DFT results

r²SCAN run on amorphous InGaZnO4, Zn atom (neighbours O at 1.86, 1.88 and 1.98 Å; nearest metal Zn at 2.89 Å; 2.18 Å from the defect) at an O vacancy (charge +1; the missing O was bonded to 2 In, 1 Ga and 1 Zn; nearest metals Zn at 2.2 Å, In at 2.2 Å, In at 2.4 Å, Ga at 2.8 Å and Zn at 3.2 Å) (remark: not checked against measurements; a learned potential made the glass; it may ionize in a larger cell; the isotropic part lacks core polarization; this form is never the stable one in HSE06) finished: isotropic value of the ⁶⁷Zn hyperfine A tensor = 36.4 MHz, ⁶⁷Zn hyperfine principal value (smallest in magnitude) = 32.2 MHz, ⁶⁷Zn HFC tensor principal value of intermediate magnitude = 35.0 MHz, principal value of A(⁶⁷Zn) with the largest magnitude = 42.1 MHz